{"formula": "CoPS4", "case": "nanosheet", "xc": "PBEsol", "ionization potential [eV]": 5.69}